Calculated properties

| compound | space group | system | lab value | theory | theoretical band gap [eV] |
|---|---|---|---|---|---|
| orthorhombic tridymite (SiO2) | C2221 | +2% uniaxial strain along [100], other dimensions held | unstrained SiO2 (hexagonal, P3121): band gap 8.9 eV (direct) | DFT (LDA) | 5.40 |